DFT results

HSE06 ΔSCF on r2SCAN+rVV10 geometries predicts that an F atom (bonded to Mo, and to Hf of the surface; one of 3 alike) of intact adsorbed MoF6 on bare, unpassivated (-111) surface of the monoclinic polymorph of HfO2 (coverage = 0.76/nm2) (remark: its lab check passed, but had no case like this; at best metastable, as a reacted form is lower) has a F 1s core-electron binding energy (CEBE) from the adsorbate-free substrate's vacuum level on a scale anchored to one measured line of 690.89 eV.
PBEsol ΔSCF on r2SCAN+rVV10 geometries gives an F atom (in FN; bonded to N; accepting an H bond from O) of reacted NF3 (split into FNO (with O from the slab, with no bond to the surface) and 2 × F (on Si)) on dried non-crystalline SiO2 with strained, surface-exposed Si and free OH at an areal density of 1.4 nm⁻² (coverage = 0.69/nm2) (remark: its lab check passed, but had no case like this; one small patch, and a learned potential made the glass; the surface is metastable, as it has a lower form; other products may be lower; less sure, as electrons probably drifted into a level that the hole pulls down) a F 1s core-electron binding energy (CEBE) from the adsorbate-free substrate's vacuum level on a scale anchored to one measured line of 690.41 eV.
r2SCAN ΔSCF on r2SCAN+rVV10 geometries gives a surface F atom (bonded to 2 Al; 1.5 Å below the adsorbate-free surface's top heavy atom) beside reacted NF3 (split into NO (with O from the slab, with no bond to the surface) and 3 × F (on Al)) on F-terminated amorphous Al2O3 (7.2 F nm⁻²) (coverage = 0.90/nm2) (remark: its lab check passed, but had no case like this; one small patch, and a learned potential made the glass; the surface is metastable, as it has a lower form; other products may be lower) a F 1s core-electron binding energy (CEBE) from the adsorbate-free substrate's vacuum level on a scale anchored to one measured line of 692.22 eV.